Compound, Space group, Case, Theory, Remark, Result
trirutile copper(II) tantalate, -, uniaxial strain ε = -3% along [110], PET-OMat-S (machine-learned potential), -, E_strain 4.122 meV per atom; uniaxial stress (tension positive) -4.979 GPa
Mo2O3, R-3c, -1% uniaxial strain along [11-20], PET-MAD-S 1.6 (machine-learned potential), -, E_strain 0.713 meV per atom; uniaxial stress (tension positive) -2.349 GPa
BaLuCuFeO5, P4mm, "+1.5% uniaxial strain along [110], other dimensions held", MACE-MPA-0 (machine-learned potential), not the ground state, E_strain 2.743 meV per atom; uniaxial stress (tension positive) 4.329 GPa
indium nitride, "P4_2/mnm, #136", "-1.5% biaxial strain in (001), no Poisson relaxation", GFN1-xTB (tight binding), -, E_strain 3.645 meV per atom; mean biaxial stress (tension positive) -2.212 GPa
Co2Nb2TiW, "I4mm, #107", under biaxial strain of +1.5% in the (001) plane, SevenNet-0 (machine-learned potential), -, E_strain 2.605 meV per atom; mean biaxial stress (tension positive) 1.933 GPa
delafossite CuAlO2, R-3m, +2% uniaxial strain along [0001], DFT-PBEsol, -, E_strain 6.134 meV per atom; uniaxial stress (tension positive) 10.18 GPa
Ge4Si7Sn, "P3m1, #156", under biaxial strain of +1.5% in the (0001) plane, DFT (r2SCAN), -, E_strain 5.552 meV per atom; mean biaxial stress (tension positive) 2.760 GPa
C49 zirconium disilicide, -, "+2% biaxial strain in (010), no Poisson relaxation", PET-MAD-S 1.6 (machine-learned potential), -, E_strain 12.54 meV per atom; mean biaxial stress (tension positive) 5.598 GPa